Calculations on the tetragonal VTe4 (100) surface (P4/mcc, #124) (film 6.4 angstroms in thickness) with hybrid DFT (HSE06) yield a workfunction of 4.94 eV.
Calculations on a neutral Pb vacancy (site 1 of 2) in SrPb3S4 (Cmmm) (32-atom cell, from the pure elements) with DFT (r2SCAN) yield a defect formation energy of 3.22 eV.
With optB88-vdW, we obtain for tetragonal MgY2Rh (P4/mmm, #123) an electronic density of states near the Fermi level (within about 0.4 eV) of 0.777 states/eV per atom.
With r²SCAN+rVV10, we obtain for a neutral iridium vacancy (site 3 of 3) in tetragonal MnIr7 (I4/mmm, #139) (32-atom simulation cell) an electronic density of states near the Fermi level (within about 0.4 eV) of 0.887 states/eV per atom, a net spin magnetisation per cell of 0.000 μ_B and a maximum site-projected spin moment of 3.781 μ_B.
With hybrid DFT (HSE06), we obtain for the tetragonal Mg4YPt5 (101) surface (P4/mmm, #123) (film 9.8 angstroms in thickness) an electronic density of states near the Fermi level (within about 0.2 eV) of 0.259 states/eV per atom.
Calculations on a strontium substitutional on cadmium in rock salt CdS (Fm-3m, #225) (1 out of 16) with OFR2 (remark: doubtful: it includes the strain energy of another functional's geometry) yield a substitution energy E_sub of -3.08 eV.
Calculations on the (010) surface of Ga3NAsSb (Cm) (7.6 Å film) with hybrid DFT (HSE06) yield a calculated minimum direct band gap of 1.694 eV.
Calculations on beta-Li3TaO4 with r²SCAN+D3(BJ)-ATM yield a formation energy of -2.75 eV/atom.
With DFT (r2SCAN), we obtain for a neutral oxygen self-interstitial in tetragonal Rb4IrO4 (I4/m, #87) (36-atom simulation cell) (remark: not the ground state; doubtful) a net spin magnetisation per cell of 12 μ_B and a maximum site-projected spin moment of 1.374 μ_B.
With optB88-vdW, we obtain for tetragonal Ti4CuGa5 (P4/m, #83) an electronic density of states near the Fermi level (within about 0.2 eV) of 0.625 states/eV per atom.
With hybrid DFT (HSE06), we obtain for the tetragonal BaMgAu (101) surface (P4/nmm, #129) (film 4.0 angstroms in thickness) a workfunction of 3.07 eV.
With PET-MAD-S 1.6+D3(BJ) (machine-learned potential), we obtain for a tellurium substitutional on selenium (site 5 of 5) in trigonal HfPt2SSe5 (P3m1, #156) (1 out of 20) a substitution energy E_sub of 0.85 eV.
With hybrid DFT (HSE06), we obtain for orthorhombic Sr4Au6AlGa (Fmm2, #42) (remark: doubtful: the cell and its end members may not have kept one structure) a ΔE_mix vs. Pmm2 Sr2Au3Ga and Pmm2 Sr2Au3Al of -0.479 meV/atom.
With rVV10, we obtain for Hf2Pt3S7Se3 (Cm) a directional harmonic mean hole mass ⟨1/m_h*⟩⁻¹ of 0.327 mₑ, a VRH shear modulus G of 17.54 GPa, a Young's modulus (Voigt–Reuss–Hill average) of 45.76 GPa and a ν_H of 0.304.
Calculations on a neutral Hf-on-Ti antisite (site 2 of 2) in HfTi3Mo4C8 (P2/m) (32-atom cell) with DFT (r2SCAN) yield an electronic density of states near the Fermi level (within about 0.4 eV) of 0.314 states/eV per atom.
Calculations on the tetragonal TiMnSb (001) surface (P4/nmm, #129) (film 12.1 angstroms in thickness) with WC yield an electronic density of states near the Fermi level (within about 0.2 eV) of 0.525 states/eV per atom.